Computed values

Formula  Space group  Method  Mixing enthalpy with respect to P42/mnm TiO2 and P42/mnm HfO2 [meV/atom]
ordered Hf0.25Ti0.75O2  Immm  PBE0  21.95